Computed values

With r2SCAN meta-GGA, we obtain for Ba2SrRuO6 (I4/m) (remark: not the ground state) a volume of 15.5 Å³/atom.